| Formula | Space group | Case | experiment | Method | Remark | Result |
|---|---|---|---|---|---|---|
| monoclinic GaTe | C2/m | sheet, 1 layer | GaTe (C2/m): ionisation energy = 4.95 eV | r2SCAN+D3(BJ) | - | ionization potential 5.21 eV |
| Al5GaN6 | P3m1 | O substituting for N (site 6 of 6), 1 in 24 | - | GGA-PBEsol | - | lattice constant a 3.131 Å; lattice constant c 15.13 Å; mean distance from the doped site to its 4 nearest neighbours 1.950 Å; change in volume per atom 0.789 % |
| orthorhombic SrI2 | No. 62 | neutral Sr vacancy, 24-atom cell, Sr-rich | - | GGA-PBE | - | formation energy 6.89 eV |
| VHfS4 | P2/m | - | - | PBE+D3(BJ) | - | formation energy -1.27 eV per atom |
| orthorhombic GeS | - | - | band gap = 1.8 eV (orthorhombic) | GLLB-SC | - | calculated band gap 1.85 eV |
| GeSiP2 | Cm | - | - | GGA-PBEsol | without LO-TO splitting | highest zone-center phonon frequency 410 cm⁻¹ |
| Ge2Si9C | P3m1 | Bi substituting for Ge (next to 3 C and 1 Si), 1 in 6 | - | GGA-PBEsol | doubtful: the average over energy may be far from the value at the Fermi level itself, and can even change the other way | density of states within about 0.4 eV of the Fermi level 0.096 states/eV per atom |
| orthorhombic Hf2ZrCN2 | No. 44 | neutral C vacancy, 30-atom cell | - | r2SCAN meta-GGA | - | mean outward shift of the defect site's first shell of neighbours 0.077 Å; largest shift of a host atom 0.095 Å |
| trigonal TiMo3N4 | No. 164 | B incorporated on the N sublattice (next to 3 Mo and 3 Ti), under +2% of biaxial strain in the (0001) plane, 6.25% B | - | DFT-LDA | - | density of states within about 0.4 eV of the Fermi level 0.385 states/eV per atom |
| rutile VO2 | No. 136 | (100)-oriented surface, 11.4 Å film | - | GGA-PBEsol | doubtful | mean distance to the nearest neighbour 1.842 Å; distance between the film's outermost nuclei 11.13 Å; shortest distance between two atoms 1.740 Å |
| orthorhombic ZrTiNbN3 | No. 44 | (010)-oriented surface, 8.9 Å film | - | GGA-PBE | - | work function 2.65 eV |
| rhombohedral Ta2Nb2C3 | No. 160 | neutral Nb vacancy (6-fold site), 28-atom cell | - | GGA-PBE | - | mean outward shift of the defect site's first shell of neighbours 0.035 Å; largest shift of a host atom 0.087 Å |
| Sn3SSe5 | - | sheet | - | r2SCAN meta-GGA | doubtful | electron affinity 5.15 eV |
| HfPd2 | - | (110)-cut slab, about 10 Å thick, with Mg for the outermost Pd | - | GGA-PBE | - | mean distance to the nearest neighbour 2.695 Å; height between the outermost atoms 8.511 Å; distance from a replaced site to the nearest atom of the rest of the film 2.976 Å |
| β-Si3N4 | - | (0001)-oriented surface, 4.3 Å film | Si3N4 (phase not stated): mean surface energy = 1.8 J/m² (clean powder surface) | DFT-LDA | - | surface energy 3.27 J/m² |
| TiTaC2 | Pmm2 | neutral Ta vacancy, 32-atom cell, from the pure elements | - | SevenNet-l3i5 (machine-learned potential) | - | formation energy 4.39 eV |
| hexagonal MoP | No. 187 | (11-20)-oriented surface, 9.6 Å film | - | DFT-LDA | doubtful: it includes the strain energy of another functional's geometry | surface energy 2.84 J/m² |
| cubic Li6CaCl8 | No. 225 | Pb incorporated on the Li sublattice, 1 in 12 | - | HSE06@PBE | - | calculated widest gap near the Fermi level 3.220 eV; calculated gap between filled and empty levels 1.337 eV; net spin moment of the cell 1 μB; largest spin moment on one atom 0.186 μB |
| orthorhombic Lu2SO2 | No. 46 | - | - | r2SCAN+D3(BJ) | - | hole mass (harmonic mean over directions) 1.721 m_e |
| rhombohedral CSi3 | No. 160 | (11-20)-oriented surface, 5.0 Å film | - | PET-OMAD-S (machine-learned potential) | - | surface energy 1.18 J/m² |
| trigonal YBr | No. 164 | 2D form, 3 layers | - | rVV10 | - | cleavage energy 0.30 J/m² |
| tetragonal CsLiTeO4 | No. 82 | (100)-oriented surface, 12.1 Å film | - | SevenNet-0+D3(BJ) (machine-learned potential) | - | surface energy 0.37 J/m² |
| orthorhombic BaSeO4 | No. 62 | (100)-oriented surface, 9.2 Å film | - | GGA-PBE | - | ionization potential 5.76 eV |
| L10 MnGa | P4/mmm | (101) surface, 6.5 Å film | - | GGA-PBE | - | net magnetic moment 1.38 μB per atom |
| tetragonal HfO2 | No. 137 | (100)-oriented surface, 3.6 Å film | - | GGA-PBE | - | ionization potential 6.03 eV |
| cubic WO3 | - | neutral native O interstitial, 32-atom cell | - | DFT-LDA | doubtful: the moment doesn't fit the electron count, so bands are partly filled on this k-mesh | net spin moment of the cell 2.22 μB; largest spin moment on one atom 1.134 μB |
| monoclinic SrLaI4 | No. 15 | - | - | GGA-PBEsol | doubtful: it includes the strain energy of another functional's geometry | formation energy -1.88 eV per atom |
| rhombohedral Si9C | No. 160 | - | - | r2SCAN meta-GGA | doubtful: it includes the strain energy of another functional's geometry | formation energy 0.19 eV per atom |
| TiNbMo2 | Imm2 | - | - | GGA-PBE | - | density of states within about 0.2 eV of the Fermi level 0.841 states/eV per atom |
| tetragonal ZrO2 | - | - | band gap = 5.8 eV (tetragonal) | GW (G0W0@PBE) | - | calculated band gap 5.54 eV |
| tetragonal Na2MoO4 | No. 141 | Li incorporated on the Na sublattice, 1 in 8 | undoped Na2MoO4 (Fd-3m): optical gap = 4.57 eV (absorption edge from [F(R)hv]^2 plot, UV-Vis diffuse reflectance) | r2SCAN meta-GGA | - | calculated widest gap near the Fermi level 4.764 eV; calculated gap between filled and empty levels 4.764 eV |
| ferroelectric LiTaO3 | No. 161 | neutral Ta-on-Li antisite, 40-atom cell, from the pure elements | - | revPBE | doubtful: it includes the strain energy of another functional's geometry | formation energy 4.43 eV |